DFT results

CdO, (10-10) thin film, film thickness ~12 Å by vdW-DF-C09 => electron affinity (EA) 5.25 eV
SiO2, (100) thin film, ~8 Å thick, outermost O replaced by S by DFT (PBEsol) => electron affinity (EA) 3.66 eV
Sn2SeS3, neutral vacant sulfur site in a sheet, supercell size: 36 atoms by HSE06@PBE (remark: doubtful) => electron affinity (EA) 5.01 eV
beta-RuP4(001) surface, d_slab = 18.6 Å by DFT (PBEsol) => electron affinity (EA) 4.72 eV
zinc-blende MgO(110) surface, d_slab = 8.0 Å by DFT (PBE) => electron affinity (EA) 2.50 eV [measured: MgO (rocksalt, Fm-3m): electron affinity = 0.85 eV (300 K)]
Ga2PSb(11-20) surface (P3m1), d_slab = 8.1 Å by DFT (PBEsol) => electron affinity (EA) 3.95 eV
Ga5P2As3(010) surface (Cm), d_slab = 3.9 Å by PBEsol+D3 => electron affinity (EA) 3.74 eV
HfTiO4 (C2), (100) surface, 9.7 Å film by DFT (PBEsol) => electron affinity (EA) 4.67 eV
KO3Br (R3m), (11-20) surface, 17.8 Å film by r2SCAN+D3(BJ)-ATM => electron affinity (EA) 2.35 eV
InTe (P63/mmc), sheet, 2 layers by DFT (r2SCAN) => electron affinity (EA) 4.05 eV
GaAl2P3(11-20) surface (P3m1), d_slab = 7.7 Å by DFT (r2SCAN) => electron affinity (EA) 4.29 eV
BaSrF2I2(010) surface (P2_1/m), d_slab = 6.8 Å by HSE06@PBE => electron affinity (EA) 1.32 eV